Within r2SCAN, 211 MAX phase Nb$_{2}$AlC is found to have an E$_{f}$ of -0.60 eV per atom.
KSi$_{3}$As$_{3}$ (space group #55) was studied in r2SCAN, where its LTC in the direction of easiest heat flow at 300 K from the phonon Boltzmann equation at the r2SCAN level equals 5.94 W m-1 K-1 and its r2SCAN gain in phonon thermal conductivity at 300 K with all elements monoisotopic equals 1.6 %.
Within r2SCAN, Au$_{4}$Cd$_{10}$As (gold cadmium arsenide) (space group #160) is found to have a magnetic moment per atom of 0.00 μB per atom.
Within r2SCAN0, of the electrons alone, at long wavelengths, LuZnGaO4 (space group R3m) is found to have an optical birefringence of 0.020 and a refractive index n of 1.874.
Within HSE06, Ga$_{4}$GeS$_{4}$ (space group #205) is found to have a calculated bandgap of 2.97 eV.
Within G0W0 from r2SCAN (with r2SCAN's spin-orbit coupling added), orthorhombic perovskite strontium hafnate (space group #62) is found to have a minimum vertical band gap from one-shot GW with spin-orbit coupling of 6.47 eV and a calculated energy difference between the lowest direct and fundamental quasiparticle gaps (G₀W₀ including spin–orbit coupling) of 0.00 eV.
olivine-type CaYGaO$_{4}$ was studied in DD-RSH-CAM with spin-orbit coupling, where its calculated bandgap equals 7.06 eV.
Hf9W4Co (space group P63/mmc) was studied in r2SCAN, where its hyperbolic window width ΔE equals 0.00 eV, its chroma √(a*² + b*²) equals 1, its CIE 1976 lightness (L*) equals 78.7, its CIE a* equals 1, its CIE b* equals 1 and its smallest principal plasma frequency ħω_p equals 1.61 eV.
SnV$_{3}$O$_{9}$ (tin vanadium oxide) (space group #2) was studied in r2SCAN+U (remark: the magnetic order is undecided), where its magnetic moment per atom equals 0.08 μB per atom.
Within DD-r2SCANH, Li$_{2}$Ti$_{4}$O$_{9}$ (lithium titanium oxide) (space group #165) is found to have a minimum direct energy gap less the fundamental gap with the dielectric-dependent hybrid DD-r²SCANH of 0.10 eV.
TaIBr4 (space group Pmmn) was studied in HSE06, where its calculated lowest direct bandgap equals 3.03 eV.
Within r2SCAN+rVV10, the (001) surface of YSb$_{3}$Se$_{6}$ (space group #11) is found to have an IP of 5.54 eV.
Sc$_{6}$Ga$_{2}$N (scandium gallium nitride) (space group #225) was studied in r2SCAN, for the best-conducting or the mean polarisation (remark: above a zero of ε1 at 0.31 eV that is too damped to count), where its energy ħω_pl of the lowest plasma resonance (highest-conductivity or mean polarisation) equals 0.94 eV.
Ce$_{4}$C$_{2}$Cl$_{5}$ (space group #71) was studied in time-dependent r2SCAN, where its main EELS peak energy (TDDFT) equals 28.3 eV.
Within r2SCAN, Ca$_{2}$ZnTe$_{2}$S (space group #36) is found to have a Debye sound velocity of 2.63 km/s, a maximum sound velocity over all directions of 4.64 km/s, a speed of the slowest acoustic mode in its slowest direction of 2.06 km/s, a characteristic acoustic impedance of the polycrystalline material of 16.7 MRayl and an amorphous limit of the lattice thermal conductivity at 300 K from the Cahill model of 0.50 W m-1 K-1.
Within r2SCAN, ordered In$_{0.5}$Ga$_{0.5}$O (space group #61) is found to have a magnetic moment per atom of 0.00 μB per atom.
BaCaDy4O8 (space group Pmc21) was studied in PBE0 (remark: 4f moments left out), where its magnetic moment per atom equals 0.00 μB per atom.
Ca$_{5}$YO$_{6}$ (calcium yttrium oxide) (space group #12) was studied in r2SCAN, where its bulk modulus equals 123 GPa.
Li$_{4}$Ca$_{3}$P$_{4}$ (lithium calcium phosphide) (space group #71) was studied in r2SCAN's bands fitted to HSE06's (with spin-orbit coupling), where its HSE06 band gap of the underlying bands, including spin–orbit coupling equals 0.56 eV.
Within strained cells' stresses (r2SCAN+rVV10), CdAlBiTe (cadmium aluminum bismuth telluride) (space group #160) (temperature: 900, bands: hse06, carriers: electrons, doping: 19) is found to have a longitudinal elastic stiffness given to AMSET of 70 GPa.
Within r2SCAN+DMFT at 600 K with a fixed double counting, Tb$_{3}$Co$_{2}$Ge$_{3}$ (terbium cobalt germanide) (space group #63) (remark: 4f levels left out) is found to have a visible light transmittance of a 10 nm metal film (DMFT) of 29 %, a paramagnetic gap from the DMFT optics calculation of 0.0 eV, a conductivity spectral weight from 0 to 0.5 eV in DMFT, normalised to its band-theory value of 94 %, an optical absorption coefficient α at λ = 5000 nm (DMFT) of 19.4 per μm, a reflectance at a wavelength of 5000 nm from dynamical mean-field theory of 77 % and a DMFT solar absorptance of a flat surface of 50.5 %.
SrCaSi (strontium calcium silicide) (space group #62) was studied in an independent-particle absorption spectrum (r2SCAN, shifted to HSE06's gap), where its photon energy at α = 1 × 10⁴ cm⁻¹ equals 0.85 eV, its long-wavelength birefringence in the independent-particle approximation equals 0.019, its difference in optical absorption threshold between polarizations equals 0.76 eV, its long-wavelength refractive index (IPA) equals 3.52, its IPA optical dielectric constant equals 12.36 and its photovoltaic efficiency limit for an absorber thickness of 50 nm equals 14.3 %.
K$_{2}$PdC$_{2}$ (potassium palladium carbide) (space group #164) was studied in HSE06, where its atomic volume equals 24.2 Å³/atom.
Within Boltzmann equation in r2SCAN+U, BiMnGaO5 (space group Pbam) is found to have a proportion of κ$_{lat}$ due to intermode phonon tunnelling at 300 K (Boltzmann transport, r²SCAN+U) of 15.05 % and a mean fractional phonon linewidth ⟨Γ/ω⟩ at T = 300 K from r²SCAN+U of 2.4 %.